Computed values

formula	theory	remark	zero-frequency dielectric constant
Si–La–O–N glass (28.6 at.% Si, 11.7 at.% La, 29.9 at.% O and 29.9 at.% N)	DFT (r2SCAN)	a learned potential made the glass	12.4
GeSbSe glass (atomic ratio Ge:Sb:Se = 15:35:50)	DFT (r2SCAN)	a learned potential made the glass	28.4
Si–Al–O–N glass (21.6 at.% Si, 19.9 at.% Al, 29.2 at.% O and 29.2 at.% N)	DFT (r2SCAN)	a learned potential made the glass	9.09
Ta–Hf–La–Ge–O glass (17.4 at.% Ta, 8.4 at.% Hf, 3.7 at.% La, 1.6 at.% Ge and 68.9 at.% O)	DFT (r2SCAN)	a learned potential made the glass	17.7